{"compound": "NiAs-type CuSn", "space_group": "P63/mmc", "system": "(11-22) surface, another cut", "method": "r2SCAN", "surface formation energy [J/m^2]": 1.04}
{"compound": "LaReO₄(CO₃)", "space_group": "Pca2₁", "method": "r²SCAN+rVV10", "bulk modulus B [GPa]": 51}